Calculations on TiTe4 in P4/mcc with OFR2 yield a mean atomic volume of 29 A^3/atom.